Calculated properties

Calculations on an F atom (in F5Mo; bonded to Mo, and to Cu of the surface; F-Mo 1.94 Å, F-surface Cu 2.14 Å; one of 2 alike) of the adsorbed product of the step MoF6 → MoF5* + F* on clean Cu(111) (adsorption density 1.14 nm⁻²) with r2SCAN+rVV10 (remark: may be in another magnetic state; the product may have lower forms) yield a height relative to the topmost heavy atom of the surface before adsorption of 2.2 Å.
With r2SCAN+rVV10, we obtain for a C atom (bonded to O and 2 C, and to Ir of the surface; C-O 1.40 Å, C-C 1.44 to 1.50 Å, C-surface Ir 2.19 Å) of intact adsorbed Ir(acac)3 on clean Ir(111) (adsorption density 0.63 nm⁻²) a height relative to the topmost heavy atom of the surface before adsorption of 2.2 Å.
Calculations on a Cl atom (bonded to Hf; Cl-Hf 2.31 Å) of intact adsorbed HfCl4 on bare (010) face of beta-Ga2O3 (adsorption density 0.73 nm⁻²) with r2SCAN+rVV10 (remark: the surface is metastable, as it has a lower form; at best metastable, as a reacted form is lower; a bond of the surface opens) yield a height relative to the topmost heavy atom of the surface before adsorption of 2.1 Å.
Calculations on a Cl atom (in Cl3Ti; bonded to Ti, and to Al of the surface; Cl-Ti 2.55 Å, Cl-surface Al 2.26 Å) of the adsorbed product of the step TiCl4 → TiCl3* + Cl* on clean AlN(10-10) surface (adsorption density 1.08 nm⁻²) with r2SCAN+rVV10 (remark: the product may have lower forms) yield a height relative to the topmost heavy atom of the surface before adsorption of 2.1 Å.
Calculations on a W atom (in Cl3W; bonded to 3 Cl, and to 2 Si and 2 Ti of the surface) of reacted WCl6 (split into Cl3W (on Si and Ti) and 3 × Cl (on Ti)) on bare C54-TiSi2(001) (coverage 0.64 per nm²) with r2SCAN+rVV10 (remark: the thin slab distorts; the surface is metastable, as it has a lower form; other products may be lower) yield a height relative to the topmost heavy atom of the surface before adsorption of 1.9 Å.
Calculations on a Zr atom (in C9H17N2Zr; bonded to 2 N and 5 C, and to 2 O of the surface) of the adsorbed product of the step O-H* + ZrCp(NMe2)3 → O-Zr(C5H5)(NMe2)2* + HNMe2 on am-HfO2 with a surface OH concentration of 6.7 per nm² (adsorption density 0.84 nm⁻²) with r2SCAN+rVV10 (remark: one small patch, and a learned potential made the glass; the product may have lower forms) yield a height relative to the topmost heavy atom of the surface before adsorption of 0.5 Å.
Calculations on an F atom (bonded to Si of the surface; F-surface Si 1.57 Å; one of 2 alike) of reacted ClF3 (split into Cl (on Si), 2 × F (on Si) and Cl2FSi (with Cl2Si from the slab, with no bond to the surface)) on Si(111), with one Cl on each top Si atom (coverage 0.87 per nm²) with r2SCAN+rVV10 (remark: other products may be lower) yield a height relative to the topmost heavy atom of the surface before adsorption of 2.1 Å.